{"compound": "1T-stannic selenide", "space_group": "P-3m1, No. 164", "system": "strained +3.38% in shear between [11-20] and [0001]", "method": "HSE06+D3", "lowest optical phonon at the zone centre (negative if imaginary) [cm⁻¹]": 117.5}
{"compound": "ZnPd₂V", "space_group": "Cmmm, No. 65", "method": "GGA-PBEsol", "density of states within about 0.4 eV of the Fermi level [states/eV per atom]": 0.664}
{"compound": "Ga₂Cu₂STe₃", "space_group": "C2, No. 5", "system": "strained +5.4% in shear between [100] and [010]", "method": "PET-OMat-S+D3(BJ) (machine-learned potential)", "lowest optical phonon at the zone centre (negative if imaginary) [cm⁻¹]": 52.42}
{"compound": "YAlV2O8", "space_group": "I-4", "method": "r²SCAN+D3(BJ)-ATM", "lowest optical phonon at the zone centre (negative if imaginary) [cm⁻¹]": -173.9, "mean electronic relative permittivity": 5.083, "long-wavelength refractive index (mean over directions)": 2.255, "birefringence (extraordinary less ordinary index)": -0.142}
{"compound": "CuPt", "space_group": "P4/nmm, No. 129", "method": "GGA-PBEsol", "volume [Å³/atom]": 13.2}
{"compound": "BiAg₃Te₄", "space_group": "C2/m, No. 12", "method": "HSE", "density of states within about 0.2 eV of the Fermi level [states/eV per atom]": 0.292}
{"compound": "BiSbSTe2", "space_group": "Cm", "system": "-2% uniaxial strain along [010]", "method": "HSE06+D3(BJ)", "theoretical smallest direct gap [eV]": 0.856}
{"compound": "Ni₂LaGe₂", "space_group": "I4/mmm, No. 139", "method": "GGA-PBEsol", "lowest optical phonon at the zone centre (negative if imaginary) [cm⁻¹]": 25.08}
{"compound": "CdKSbBr₃Cl₃", "space_group": "P1, No. 1", "method": "r²SCAN", "formation energy [eV/atom]": -1.32}
{"compound": "AlIn₅Sb₆", "space_group": "R3, No. 146", "method": "HSE", "theoretical band gap [eV]": 0.57}
{"compound": "Ba2MgF6", "space_group": "I4/mmm", "system": "+0.75% biaxial strain in the (001) plane", "method": "r²SCAN", "energy relative to the unstrained cell [meV/atom]": 0.617, "mean in-plane stress, positive in tension [GPa]": 0.878}
{"compound": "Ir₃CoSb₄Se₄", "space_group": "R3, No. 146", "system": "lattice fixed to that of CoIr₃Sb₄Te₄", "method": "r²SCAN+rVV10", "theoretical band gap [eV]": 0.87}